Calculated properties

crystal  space group  system  method  magnetic moment [μB/atom]
η-Mn₃N₂  I4/mmm, no. 139  ferromagnetic configuration  PBEsol  1.3
Eu₄Sb₂O  I4/mmm, no. 139  -  HSE06  4.0